wurtzite Al0.67Sc0.33N with substitutional Be (4.17% of cations) and substitutional O (4.17% of anions), zero pressure, one Al30Sc16Be2N46O2 SQS, single-domain state by DFT-r2SCAN (remark: the same calculation in r2SCAN+rVV10 missed its lab check) => d33 21.0 pm/V, d31 -7.5 pm/V, d15 -2.1 pm/V, film piezoelectric modulus d33,f under substrate clamping, along c 12.03 pm/V
wurtzite AlN alloyed with Mg and Ge at 16.7% and 16.7% of the cation sites, respectively, zero pressure, one Al32Mg8Ge8N48 SQS, single-domain state by DFT (LDA) (remark: the same calculation in r2SCAN+rVV10 missed its lab check) => d33 6.0 pm/V, d31 -2.6 pm/V, d15 -3.7 pm/V, film piezoelectric modulus d33,f under substrate clamping, along c 4.36 pm/V
Y,Ti-codoped polar orthorhombic (Pca2_1) HfO2 with Y on 12.5% and Ti on 6.25% of the cation sites and compensating vacancies on 3.12% of the O sites, fully relaxed, one Hf26Y4Ti2O62 special quasirandom structure (SQS), single-domain, x_1 along the long axis and x_3 along P, with P referenced to fluorite by r2SCAN+rVV10 (remark: not checked against measurements; the polar phase is strongly distorted) => d33 -1.0 pm/V, d31 -1.0 pm/V, d32 -0.8 pm/V, d15 0.2 pm/V, d24 9.1 pm/V, film piezoelectric modulus d33,f under substrate clamping, along c -1.60 pm/V
wurtzite GaN with Zn on 12.5% of the cation sites and Hf on 12.5% of the cation sites, stress-free, one quasi-random Ga36Zn6Hf6N48 cell, single domain by DFT-PBEsol (remark: the same calculation in r2SCAN+rVV10 missed its lab check) => d33 7.8 pm/V, d31 -3.3 pm/V, d15 -3.4 pm/V, film piezoelectric modulus d33,f under substrate clamping, along c 5.19 pm/V
Ga,Sc-codoped polar orthorhombic (Pca2_1) ZrO2 with Ga on 3.12% and Sc on 3.12% of the cation sites and compensating vacancies on 1.56% of the O sites, fully relaxed, one Zr30GaScO63 special quasirandom structure (SQS), single-domain, x_1 along the long axis and x_3 along P, with P referenced to fluorite by DFT-HSE06 (remark: not checked against measurements) => d33 -1.0 pm/V, d31 -4.2 pm/V, d32 -2.6 pm/V, d15 -4.0 pm/V, d24 8.9 pm/V, film piezoelectric modulus d33,f under substrate clamping, along c -2.89 pm/V
wurtzite Al0.67Sc0.33N with Ca on 2.08% of the cation sites and Ti on 2.08% of the cation sites, stress-free, one quasi-random Al30Sc16TiCaN48 cell, single domain by DFT-HSE06 (remark: the same calculation in r2SCAN+rVV10 missed its lab check) => d33 25.7 pm/V, d31 -9.0 pm/V, d15 -2.3 pm/V, film piezoelectric modulus d33,f under substrate clamping, along c 13.38 pm/V
polar orthorhombic (Pca21) ZrO2 with Ga on 6.25% of the cation sites and Ta on 6.25% of the cation sites, stress-free, one quasi-random Zr28Ga2Ta2O64 cell, single domain, axis 1 the long one and 3 along the polarization as counted from fluorite by DFT-PBEsol (remark: not checked against measurements) => d33 -2.4 pm/V, d31 -5.1 pm/V, d32 -3.1 pm/V, d15 -4.8 pm/V, d24 12.4 pm/V, film piezoelectric modulus d33,f under substrate clamping, along c -4.76 pm/V
La,Si-codoped polar orthorhombic (Pca2_1) ZrO2 with La on 6.25% and Si on 3.12% of the cation sites and compensating vacancies on 1.56% of the O sites, fully relaxed, one Zr29La2SiO63 special quasirandom structure (SQS), single-domain, x_1 along the long axis and x_3 along P, with P referenced to fluorite by DFT-HSE06 (remark: not checked against measurements; the polar phase is strongly distorted; uncertain, as one strain is very soft) => d33 -1.0 pm/V, d31 -5.4 pm/V, d32 -3.3 pm/V, d15 8.6 pm/V, d24 24.7 pm/V
cadmium-doped Hf0.5Zr0.5O2 in the polar Pca2_1 phase, Cd on 6.25% of cation sites with compensating V_O on 3.12% of O sites, fully relaxed, one Hf15Zr15Cd2O62 special quasirandom structure (SQS), single-domain, x_1 along the long axis and x_3 along P, with P referenced to fluorite by DFT-r2SCAN (remark: not checked against measurements) => d33 -1.0 pm/V, d31 -2.3 pm/V, d32 -2.8 pm/V, d15 -2.1 pm/V, d24 7.2 pm/V, film piezoelectric modulus d33,f under substrate clamping, along c -2.67 pm/V
Al,Y-codoped polar orthorhombic (Pca2_1) ZrO2 with Al on 3.12% and Y on 3.12% of the cation sites and compensating vacancies on 1.56% of the O sites, fully relaxed, one Zr30AlYO63 special quasirandom structure (SQS), single-domain, x_1 along the long axis and x_3 along P, with P referenced to fluorite by DFT-HSE06 (remark: not checked against measurements) => d33 -1.7 pm/V, d31 -5.4 pm/V, d32 -2.1 pm/V, d15 -4.6 pm/V, d24 9.0 pm/V, film piezoelectric modulus d33,f under substrate clamping, along c -3.63 pm/V
Y-doped wurtzite Al0.67Sc0.33N with Y on 8.33% of cation sites, zero pressure, one Al28Sc16Y4N48 SQS, single-domain state by DFT-HSE06 (remark: the same calculation in r2SCAN+rVV10 missed its lab check) => d33 27.5 pm/V, d31 -10.2 pm/V, d15 -2.7 pm/V, film piezoelectric modulus d33,f under substrate clamping, along c 13.58 pm/V
wurtzite ZnO with S on 4.17% of the anion sites, stress-free, Zn48O46S2 cell, single domain by r2SCAN+rVV10 (remark: this method missed its lab check) => d33 12.2 pm/V, d31 -6.1 pm/V, d15 -14.1 pm/V, film piezoelectric modulus d33,f under substrate clamping, along c 5.90 pm/V
polar orthorhombic (Pca21) HfO2 with Pb on 6.25% of the cation sites and compensating vacancies on 3.12% of the O sites, stress-free, one quasi-random Hf30Pb2O62 cell, single domain, axis 1 the long one and 3 along the polarization as counted from fluorite by r2SCAN+rVV10 (remark: not checked against measurements) => d33 -1.8 pm/V, d31 -3.0 pm/V, d32 -2.9 pm/V, d15 -2.8 pm/V, d24 5.9 pm/V, film piezoelectric modulus d33,f under substrate clamping, along c -3.59 pm/V
wurtzite GaN with Ca on 12.5% of the cation sites and Ti on 12.5% of the cation sites, stress-free, one quasi-random Ga36Ca6Ti6N48 cell, single domain by DFT-PBEsol (remark: the same calculation in r2SCAN+rVV10 missed its lab check) => d33 6.6 pm/V, d31 -2.7 pm/V, d15 -3.7 pm/V, film piezoelectric modulus d33,f under substrate clamping, along c 4.40 pm/V
ZrO2 (Pca2₁) doped with Te at 6.25% of the cation sublattice, fully relaxed, one Zr30Te2O64 special quasirandom structure (SQS), single-domain, x_1 along the long axis and x_3 along P, with P referenced to fluorite by r2SCAN+rVV10 (remark: not checked against measurements) => d33 -1.5 pm/V, d31 -3.0 pm/V, d32 -2.4 pm/V, d15 -2.9 pm/V, d24 8.4 pm/V, film piezoelectric modulus d33,f under substrate clamping, along c -3.27 pm/V
wurtzite AlN with Zn on 6.25% of the cation sites and W on 2.08% of the cation sites, stress-free, one quasi-random Al44Zn3WN48 cell, single domain by r2SCAN+rVV10 (remark: this method missed its lab check) => d33 5.8 pm/V, d31 -2.3 pm/V, d15 -2.6 pm/V, film piezoelectric modulus d33,f under substrate clamping, along c 4.39 pm/V